First-principles data

1. diamond cubic Si, Nb in an interstitial position, charge +2, spin 3/2, about Td symmetry, nucleus: Si with 4 Si at 2.36 Å, 9.73 Å from the atom with the most spin, mean of 12 alike: r²SCAN on HSE06 geometries (remark: sensitive to the k-mesh; the isotropic part lacks core polarization) isotropic ²⁹Si hyperfine parameter A_iso -0.93 MHz, ²⁹Si dipolar hyperfine coupling T (A∥ = a_iso + 2T) -0.17 MHz
2. CH₂/Mo(321): r²SCAN+rVV10//rev-vdW-DF2 (remark: the same calculation in rev-vdW-DF2 missed its lab check) formation energy (reference species: CH₄(g), H₂(g)) 0.26 eV
3. pyrite-type PtP2 (Pa-3): rev-vdW-DF2 (remark: not checked against measurements) harmonic formation enthalpy at 298 K relative to solid Pt and black P -0.712 eV/atom
4. amorphous Al₃O₃N network, one Ar atom, diffusion bottleneck of a single cell, in an Al5N1O4 ring, centered 1.76 Å from the closest atom of the guest-free glass, closest contact d(Ar–O) = 2.42 Å: transition-state theory on r²SCAN+rVV10 (remark: not checked against measurements; a learned potential made the glass; bonds of the glass change; uncertain by an order of magnitude or more; a real film may be far more permeable) log10 permeability coefficient (mol m⁻¹ s⁻¹ Pa⁻¹) for that cell at 25 °C, dilute gas -99.3, log10 permeability coefficient (mol m⁻¹ s⁻¹ Pa⁻¹) for that cell at 200 °C, dilute gas -67.9, log10 permeability coefficient (mol m⁻¹ s⁻¹ Pa⁻¹) for that cell at 400 °C, dilute gas -52.1